Compound & Space group & Functional & Result \\
\hline
MnTiF8 & C2/m & r2SCAN+rVV10 & density 3.60 g cm⁻³; energy relative to competing phases 60 meV atom⁻¹; atomization energy per atom 4.62 eV/atom \\
orthorhombic Tl2PuO4 & Pbam, orthorhombic & DFT (r2SCAN) & density 9.32 g cm⁻³; energy relative to competing phases 70 meV atom⁻¹; atomization energy per atom 4.57 eV/atom \\
BeCHF2 & P-3m1 & r2SCAN+rVV10 & density 1.97 g cm⁻³; energy relative to competing phases 34 meV atom⁻¹; atomization energy per atom 5.29 eV/atom \\
Y2NbVO8 & I-4 & DFT (r2SCAN) & density 5.13 g cm⁻³; energy relative to competing phases 20 meV atom⁻¹; atomization energy per atom 6.86 eV/atom \\
Ba2VI6 & P21/c & r2SCAN+U+rVV10 & density 5.10 g cm⁻³; energy relative to competing phases 7 meV atom⁻¹ \\
cubic Pd6Hg2B & Fm-3m, cubic & DFT (r2SCAN) & density 12.70 g cm⁻³; energy relative to competing phases -62 meV atom⁻¹; atomization energy per atom 3.82 eV/atom; N(E_F) 0.27 per eV per atom \\
PbSb2O6-type calcium metaantimonate & - & DFT (r2SCAN) & density 5.23 g cm⁻³; energy relative to competing phases -78 meV atom⁻¹; atomization energy per atom 4.76 eV/atom \\
orthorhombic NaMgB13C & Ima2, orthorhombic & r2SCAN+rVV10 & density 2.65 g cm⁻³; energy relative to competing phases -17 meV atom⁻¹; atomization energy per atom 5.97 eV/atom \\